Task: estimate the r²SCAN result for orthorhombic K5Li2EuF10 (space group Pnma).
Answer: electron DOS mass m_de 22 mₑ, CB effective density of states at 300 K 2.6e+21 per cm³, separation between the lowest conduction band and the next one of the same spin 0.00 eV, ΔE from CBM to opposite-spin CBM 3.74 eV, m*_DOS,h 42 mₑ and 300 K effective density of valence-band states N_V 6.9e+21 per cm³

Q: What does r2SCAN+rVV10 give for SbCl2F5 (space group P-1)?
A: The electron DOS mass m_de is 2.3 mₑ, the CB effective density of states at 300 K is 8.8e+19 per cm³, the gap to the next-higher conduction band is 1.43 eV, the effective mass (holes) is 35 mₑ, the m*_DOS,h is 27 mₑ and the 300 K effective density of valence-band states N_V is 3.4e+21 per cm³.

Q: What does r2SCAN+rVV10 give for C5H12ClNO2 (space group P21)?
A: The electron DOS mass m_de is 10 mₑ, the CB effective density of states at 300 K is 8.4e+20 per cm³, the gap to the next-higher conduction band is 0.00 eV, the effective mass (holes) is 8.9 mₑ, the m*_DOS,h is 14 mₑ and the 300 K effective density of valence-band states N_V is 1.3e+21 per cm³.

Q: What does r²SCAN give for K3Y(AsO4)2 (space group P-3m1)?
A: The electron DOS mass m_de is 0.48 mₑ, the CB effective density of states at 300 K is 8.4e+18 per cm³, the gap to the next-higher conduction band is 1.24 eV, the effective mass (holes) is 11 mₑ, the m*_DOS,h is 9.1 mₑ and the 300 K effective density of valence-band states N_V is 6.9e+20 per cm³.